Simulation summary

Compound & Case & Functional & Remark & Average effective coordination number of Gd & ⟨d$_{bond}$⟩ of Gd [Å] & Average Bader charge of Gd [e] & Closest Gd···Gd contact distance [Å] & Shortest Gd–V_O distance [Å] & Average bond vector change in regions remote from the dopants [Å] \\
\hline
free-standing ($\bar{1}$11) slab of monoclinic (P21/c) Hf$_{0.5}$Zr$_{0.5}$O$_{2}$ with 6 cation layers & Hf and Zr in alternate planes, bare, doped with 2 Gd for Hf and 1 O vacancy per 44 Å² cell, dopants in the middle layers & r2SCAN+rVV10 & not checked against measurements & 6.5 & 2.293 & 2.11 & 3.59 & 1.90 & 0.06 \\